DFT results

Task: estimate the HSE06 on r²SCAN+rVV10 geometries result for the ML MoS<sub>2</sub>/ML Ga<sub>2</sub>S<sub>3</sub> vdW heterostructure (Ga<sub>2</sub>S<sub>3</sub> in the polar α-In<sub>2</sub>Se<sub>3</sub> phase) (2×2 on √3×√3 cells, rotated by 30°, the polar layer strained to fit, as the polar layer's dipole switches from away from MoS2 to toward it) (remark: not checked against measurements).
Answer: variation of the conduction band offset (CBO), taken as MoS<sub>2</sub> minus the polar layer -1.588 eV and atom-averaged electrostatic potential shift, MoS<sub>2</sub> minus polar layer 1.565 V

Q: What does rev-vdW-DF2 with spin-orbit coupling give for a single WS<sub>2</sub> sheet placed on a single polar sheet of CuGaP<sub>2</sub>Se<sub>6</sub> ((2×2)/(1×1) heterostructure, polar layer lattice-matched by strain, upon switching its polarization from away from to toward WS<sub>2</sub>) (remark: not checked against measurements)?
A: The variation of the conduction band offset (CBO), taken as WS<sub>2</sub> minus the polar layer is -0.319 eV and the atom-averaged electrostatic potential shift, WS<sub>2</sub> minus polar layer is 0.247 V.

Task: estimate the rev-vdW-DF2 with spin-orbit coupling result for the ML MoS<sub>2</sub>/ML Al<sub>2</sub>Se<sub>3</sub> vdW heterostructure (Al<sub>2</sub>Se<sub>3</sub> in the polar α-In<sub>2</sub>Se<sub>3</sub> phase) (2×2 on √3×√3 cells, rotated by 30°, the polar layer strained to fit, as the polar layer's dipole switches from away from MoS2 to toward it) (remark: not checked against measurements).
Answer: variation of the conduction band offset (CBO), taken as MoS<sub>2</sub> minus the polar layer -1.984 eV and atom-averaged electrostatic potential shift, MoS<sub>2</sub> minus polar layer 1.747 V